Compound  Space group  Method  Computed Eg (direct) [eV]
Rb2Pd3S4  Fmmm  GGA-PBE  1.25